1. In3BP4 (R3m): DFT (PBEsol) lowest ω$_{opt}$(Γ) (< 0 if imaginary) 42.15 cm^-1
2. ordered ZnSe$_{0.125}$Te$_{0.875}$ (P3m1, trigonal), biaxial ε$_{∥}$ = -3%, (10$\bar{1}$0) plane: DFT (PBEsol) lowest ω$_{opt}$(Γ) (< 0 if imaginary) 18.97 cm^-1
3. MgLu2SnO6 (R-3), on the lattice of MgLa2SnO6: r²SCAN+D3(BJ) lowest ω$_{opt}$(Γ) (< 0 if imaginary) 115.0 cm^-1, ε$_{∞}$ (isotropic average) 3.820, directionally averaged long-wavelength refractive index 1.955, birefringence (n$_{e}$ − n$_{o}$) -0.037
4. Zr$_{3}$Li (P6$_{3}$/mmc, hexagonal): hybrid DFT (HSE06) lowest ω$_{opt}$(Γ) (< 0 if imaginary) -58.94 cm^-1
5. VW$_{2}$Ti$_{3}$ (P4/mmm, tetragonal): DFT (r2SCAN) (remark: not the ground state; doubtful) lowest ω$_{opt}$(Γ) (< 0 if imaginary) 59.78 cm^-1
6. SrAl4S7 (C2/c), -1% uniaxial strain along [010]: DFT (r2SCAN) lowest ω$_{opt}$(Γ) (< 0 if imaginary) 40.93 cm^-1, ε$_{∞}$ (isotropic average) 4.140, directionally averaged long-wavelength refractive index 2.035
7. Li$_{2}$Te (P4/nmm, tetragonal): DFT (PBEsol) lowest ω$_{opt}$(Γ) (< 0 if imaginary) 70.34 cm^-1
8. Ge$_{2}$TeSe$_{4}$S$_{2}$ (C2, monoclinic), under uniaxial strain of -2% in the [010] direction: r²SCAN+rVV10 lowest ω$_{opt}$(Γ) (< 0 if imaginary) 64.17 cm^-1
9. Al$_{3}$Cu$_{2}$ (P$\bar{3}$m1, trigonal), under uniaxial strain of +1% in the [11$\bar{2}$0] direction: DFT (PBEsol) lowest ω$_{opt}$(Γ) (< 0 if imaginary) 119.9 cm^-1
10. PbCl$_{4}$ (C2/c, monoclinic), under 3 GPa: r²SCAN+D3(BJ) lowest ω$_{opt}$(Γ) (< 0 if imaginary) 38.75 cm^-1
11. Bi2Au3KRb2 (R-3m), 3 GPa: DFT (r2SCAN) lowest ω$_{opt}$(Γ) (< 0 if imaginary) 30.11 cm^-1
12. γ'-MoC (P6$_{3}$/mmc, hexagonal), under 4 GPa: HISS lowest ω$_{opt}$(Γ) (< 0 if imaginary) 163.3 cm^-1
13. Na2MoF5 (P4/mmm): DFT (r2SCAN) (remark: not the ground state) lowest ω$_{opt}$(Γ) (< 0 if imaginary) -132.6 cm^-1
14. Zn2Sc6O (Fm-3m): DFT (PBEsol) lowest ω$_{opt}$(Γ) (< 0 if imaginary) -65.47 cm^-1
15. B$_{3}$AlP$_{2}$Sb$_{2}$ (P3m1, trigonal): hybrid DFT (HSE06) lowest ω$_{opt}$(Γ) (< 0 if imaginary) 50.85 cm^-1
16. GaCdSc (P$\bar{6}$m2, hexagonal): PET-OMat-S (machine-learned potential) lowest ω$_{opt}$(Γ) (< 0 if imaginary) 56.79 cm^-1
17. CuPd$_{2}$ (I4/mmm, tetragonal), fixed Au$_{2}$Cu cell: DFT (r2SCAN) lowest ω$_{opt}$(Γ) (< 0 if imaginary) 94.05 cm^-1, phonon-induced electrical resistivity parallel to the basal plane at room temperature 9.858 micro-ohm cm, phonon-limited electrical resistivity ρ$_{c}$ at room temperature 11.18 micro-ohm cm, electron-phonon mass enhancement parameter λ 0.287, mean free path of electrons at room temperature 13.28 nm
18. NbYO$_{4}$ (P2/c, monoclinic), under uniaxial strain of -1.2% in the [100] direction: DFT (r2SCAN) lowest ω$_{opt}$(Γ) (< 0 if imaginary) 135.2 cm^-1
19. HfNbCN (I$\bar{4}$m2, tetragonal): DFT (PBEsol) lowest ω$_{opt}$(Γ) (< 0 if imaginary) 144.2 cm^-1
20. Al$_{2}$InP$_{2}$As (Imm2, orthorhombic): PET-OMat-S+D3(BJ) (machine-learned potential) lowest ω$_{opt}$(Γ) (< 0 if imaginary) 75.01 cm^-1, average lattice thermal conductivity at room temperature 23.41 W/(m·K), average lattice thermal conductivity of the isotopically pure crystal at room temperature 23.44 W/(m·K)
21. CsGeSbI$_{6}$ (P312, trigonal): r²SCAN+D3(BJ) lowest ω$_{opt}$(Γ) (< 0 if imaginary) 19.28 cm^-1, ε$_{∞}$ (isotropic average) 4.556, directionally averaged long-wavelength refractive index 2.135
22. Ga$_{3}$InP$_{2}$Sb$_{2}$ (P$\bar{4}$m2, tetragonal), biaxial ε$_{∥}$ = -1%, (001) plane: DFT (r2SCAN) lowest ω$_{opt}$(Γ) (< 0 if imaginary) 52.02 cm^-1
23. Mn$_{2}$Ge$_{3}$S$_{2}$Se$_{3}$ (R3m, rhombohedral), under 0.5 GPa: DFT (PBEsol) lowest ω$_{opt}$(Γ) (< 0 if imaginary) 35.81 cm^-1
24. NiHf$_{2}$Si$_{2}$ (Immm, orthorhombic), fixed Hf$_{2}$PdSi$_{2}$ cell: DFT (PBEsol) lowest ω$_{opt}$(Γ) (< 0 if imaginary) 112.0 cm^-1